We ran DFT (PBEsol) on Ba3Ca3Se5S (space group Cm) (remark: doubtful) and found that its electron effective mass m* is 0.39 m_0.
When NaSbTe2 (space group R3m) is calculated with r2SCAN meta-GGA, the electron effective mass m* is 0.16 m_0.
When SnAs2Se4 (space group R-3m) is calculated with r²SCAN+rVV10, the electron effective mass m* is 0.16 m_0.
When Mo2CaSrO8 (space group I-4) is calculated with r2SCAN meta-GGA, the electron effective mass m* is 2.73 m_0.
When OsThH6 (space group R-3m) is calculated with HSE06 hybrid DFT, the electron effective mass m* is 0.68 m_0.
When NaLa2RbTe4 (space group P2/m) is calculated with DFT (PBEsol) (remark: doubtful), the electron effective mass m* is 0.53 m_0.
We ran r2SCAN meta-GGA on HfMg2Ge3O10 (space group Cm) and found that its electron effective mass m* is 0.40 m_0.
We ran DFT (PBEsol) on RhCaO6Cl (space group P312) (remark: doubtful: two programs disagree under PBEsol) and found that its electron effective mass m* is 2.86 m_0.
We ran r2SCAN meta-GGA on Zn3Mg3S2Se2Te2 (space group C2) and found that its electron effective mass m* is 0.19 m_0.
We ran r2SCAN meta-GGA on Sr4Mg4Si3Ge (space group Pm) (remark: doubtful: the gap is so narrow that the bands may be inverted) and found that its electron effective mass m* is 0.31 m_0.
We ran r2SCAN meta-GGA on HgRh2O4 (space group Fd-3m) (remark: doubtful) and found that its electron effective mass m* is 0.55 m_0.
When Tl2Ga2In3P7 (space group R3m) is calculated with HSE06 hybrid DFT, the electron effective mass m* is 0.06 m_0.
We ran DFT (PBEsol) on Al4InAs4P (space group R3m) and found that its electron effective mass m* is 0.34 m_0.
We ran DFT-LDA on AlGaSb2 (space group Pmc2_1) (remark: doubtful) and found that its electron effective mass m* is 0.22 m_0.
We ran OFR2 on Hg2SiGeP4 (space group I-4) and found that its electron effective mass m* is 0.07 m_0.
We ran OFR2 on SnTl2HgI4 (space group C2/m) and found that its electron effective mass m* is 0.29 m_0.